At the r2SCAN+rVV10 level, LiPt2AlO6 (C2/m, no. 12) shows a bulk modulus B of 83 GPa.